Simulation summary

HSE06 gives YFe4P11Se in Cm a theoretical widest gap in the density of states around E_F of 0.323 eV and a theoretical HOMO-LUMO energy gap ΔE_HL of 0.323 eV.
HSE06 predicts that a S substitutional on O (2-fold site) in UPbO4 in Pbcm (dopant: S, 3.12%) has a theoretical widest gap in the density of states around E_F of 2.995 eV and a theoretical HOMO-LUMO energy gap ΔE_HL of 2.995 eV.
SCAN+rVV10 gives N substituting for O (site 3 of 3) in MgLa2HfO6 in P21/c (4.17% N) a theoretical widest gap in the density of states around E_F of 3.023 eV and a theoretical HOMO-LUMO energy gap ΔE_HL of 1.295 eV.
HSE06 gives a Te substitutional on Cl in Cs2TlTiCl6 in R-3 (substituted fraction x = 1/18) (remark: doubtful) a theoretical widest gap in the density of states around E_F of 2.238 eV.